DFT results

Crystal & Symmetry & Case & Method & Remark & Result \\
\hline
intermetallic SrAu2ZnAl & F222 & - & GGA-PBEsol & - & mean atomic volume 21 Å³ per atom \\
intermetallic NbPt & - & (100)-oriented film, thickness ~9 Å, Ta replacing the outermost Nb atoms & HSE & - & work function Φ 5.0 eV \\
IrCo & P-3m1 & (10-10) surface, 6.9 Å film & HSE & doubtful: it includes the strain energy of another functional's geometry & E_surf 2.2 J/m^2 \\
CoAsS & Pmn21 & - & GGA-PBEsol & - & D(E) averaged from about 0.4 eV below to about 0.4 eV above EF 0.155 states/eV per atom \\
L12 TiCo3 & Pm-3m & Re atom occupying a Co lattice site (ReCo), 8.33% Re doping & r²SCAN & doubtful & D(E) averaged from about 0.4 eV below to about 0.4 eV above EF 0.825 states/eV per atom; spin polarisation of the electronic states near the Fermi level -54.73 %; cell spin magnetic moment 11.8 μB; largest on-site spin moment 1.671 μB \\
ZrCu2In & Fm-3m & (110) surface, 4.5 Å film & r2SCAN+SOC & - & D(E) averaged from about 0.2 eV below to about 0.2 eV above EF 0.696 states/eV per atom \\
barium thallium niobium oxide Ba2TlNbO6 & C2/m & Cl atom occupying an O lattice site (ClO) (4-fold site), 1 out of 24 & LMBJ & - & theoretical largest gap near EF 1.974 eV; theoretical gap between the highest occupied and lowest unoccupied levels 0.000 eV \\
Ca2Ni3AlSi4 & P-4m2 & Hg substituting for Al, 1 in 4 & r²SCAN & - & unit cell dimension a 3.974 Å; c-axis lattice parameter 9.960 Å; average distance from the dopant site to its 8 nearest neighbors 2.714 Å; ΔV_atom/V_atom 0.960 % \\
hafnium gallium nitride Hf10Ga6N & P-31m & (10-11) face, 8.7 Å thick film & HSE & - & theoretical band-gap energy 0.0 eV \\
CdAt2 & R-3m & two-dimensional structure, 2L & HSE06+D3 & - & mean nearest-neighbour distance 3.087 Å; thickness d from the bottommost to the topmost atom 10.85 Å; average interlayer spacing 7.288 Å \\
BaAuO2 & C2/m & (110) surface, 20.6 Å film & MS1 & - & work function Φ 5.2 eV \\
intermetallic RhPd2In4 & I4/mmm & - & r2SCAN+SOC & - & D(E) averaged from about 0.4 eV below to about 0.4 eV above EF 0.449 states/eV per atom \\
Mn2VPO7 & Cm & neutral interstitial vanadium, 33-atom supercell & GGA-PBEsol & - & cell spin magnetic moment 33 μB; largest on-site spin moment 4.129 μB \\
indium gallium antimonide In3Ga4Sb7 & P1 & neutral Sb monovacancy (VSb) (site 3 of 7), relative to the pure elements, supercell of 28 atoms & HSE & doubtful: it includes the strain energy of another functional's geometry & ΔEf 2.6 eV \\
(11-20) ordered AlP0.4Sb0.6 surface & R3m & 8.3 Å thick film & LDA & - & electron affinity χ 4.3 eV \\
scandium gallium silicide Sc5Ga2Si & Fmmm & Nb atom occupying a Sc lattice site (NbSc) (11-fold site), 1 out of 20 & rev-vdW-DF2 & doubtful: it includes the strain energy of another functional's geometry & energy of substitution 0.8 eV \\